Calculated properties

Within PBEsol ΔSCF on HSE06 geometries, an N atom (bonded to 3 Si at 1.69 to 2.14 Å; 2.7 Å from the defect's centre; 3.4 Å into the amorphous Si3N4 from the interface at the Ga face (0001) of GaN) at an N vacancy (charge -1; 3.7 Å into the amorphous Si3N4 from the interface at the Ga face (0001) of GaN) in a stack of Si3N4 on the polar faces of GaN (remark: atoms' shifts narrowly missed their lab check; one small model of the interface; includes a wider rearrangement of the stack; atoms move off their sites; includes this model's interface dipole) is found to have a final-state (screening) part of the N 1s shift (relative to the mean line inside the GaN without the defect) of 0.40 eV. Within r²SCAN ΔSCF on r²SCAN+rVV10 geometries, a surface N atom (bonded to 2 H and Al, and to B of the adsorbate; donating 2 H bonds to N; 0.1 Å above the adsorbate-free surface's top heavy atom) beside intact adsorbed BF3 on AlN(0001) with 0.75 ML NH2 and 0.25 ML NH3 together capping every top Al atom (surface concentration Γ = 1.00 nm⁻²) (remark: its lab check passed, but had no case like this; the slab has an unscreened polarization field) is found to have a final-state (screening) part of the N 1s shift (relative to the substrate's own line) of 0.99 eV. An N atom (bonded to 4 Ga at 1.89 to 2.05 Å; 4.7 Å from the defect's centre; 1.2 Å into the GaN from the interface at the N face (000-1) of GaN) at an N vacancy (charge +3; 5.9 Å into the GaN from the interface at the N face (000-1) of GaN) in a stack of SiO2 on polar-face GaN was studied in PBEsol ΔSCF on HSE06 geometries (remark: atoms' shifts narrowly missed their lab check; one small model of the interface), where its final-state (screening) part of the N 1s shift (relative to the mean line inside the GaN without the defect) equals 0.15 eV. An N atom (bonded to 1 Si at 1.84 Å, 1 Al at 1.91 Å and 2 Ga at 1.98 to 2.06 Å; 5.1 Å from the defect's centre; 0.7 Å into the Al0.25Ga0.75N from the interface at the N face (000-1) of Al0.25Ga0.75N) at an N vacancy (charge +2; spin moment 1 μB; 1.8 Å into the amorphous Si3N4 from the interface at the N face (000-1) of Al0.25Ga0.75N) in a stack of Si3N4 on the polar faces of Al0.25Ga0.75N was studied in PBEsol ΔSCF on HSE06 geometries (remark: atoms' shifts narrowly missed their lab check; one small model of the interface), where its final-state (screening) part of the N 1s shift (relative to the mean line inside the Al0.25Ga0.75N without the defect) equals 0.03 eV.